Q: What does r2SCAN give for Be2MgHgSe4 in No. 82?
A: The static permittivity is 10.

Q: What does OFR2 give for Hf4Pd in No. 139 (constrained to the Ti4Pd lattice)?
A: The density of states within about 0.2 eV of the Fermi level is 0.756 states/eV per atom.

Task: estimate the r2SCAN result for Mg2Sb2SeS3I2 in No. 8.
Answer: hole mass (harmonic mean over directions) 0.816 m_e, highest zone-centre vibration of the computed cell 326.1 cm⁻¹ and energy of mixing from MgSbSe2I and MgSbS2I in the C2/m structure 1.447 meV/atom

Q: What does PET-OMat-S (machine-learned potential) give for Mn2CoSn in F-43m (remark: without LO-TO splitting)?
A: The top optical phonon is 236 cm-1.

Task: estimate the r2SCAN result for RuIn3 in No. 136 (+1.2% [001]/[110] shear strain).
Answer: energy relative to the unstrained cell 0.665 meV/atom and shear stress 0.790 GPa

Q: What does HSE06 give for MgCd4Te5 in No. 119 ((001)-plane biaxial strain: -3%)?
A: The strain normal to the (001) plane is 3.823 %.

Task: estimate the MACE-MPA-0 (machine-learned potential) result for Ta8Ni3C in No. 89.
Answer: shear modulus (Hill average) 65.85 GPa, Young's modulus (Hill average) 180.8 GPa, elastic constant C11 348.9 GPa, elastic constant C12 234.7 GPa, elastic constant C13 184.4 GPa and elastic constant C33 270.6 GPa

Task: estimate the LDA result for BiSbOS2 in No. 129 (remark: without LO-TO splitting).
Answer: top optical phonon 483 cm-1

Q: What does r2SCAN-L give for Sc2Si in No. 194?
A: The energy of formation is -0.5 eV/atom.

Q: What does LDA give for Sc3In3Ga2N8 in P2/m (remark: doubtful)?
A: The hole mass (harmonic mean over directions) is 0.466 m_e.

Task: estimate the PBEsol result for MgLa2TiO6 in No. 12.
Answer: lowest optical phonon at the zone centre (negative if imaginary) 81.36 cm⁻¹

Q: What does r2SCAN give for SiC in No. 44?
A: The lowest optical phonon at the zone centre (negative if imaginary) is 324.5 cm⁻¹.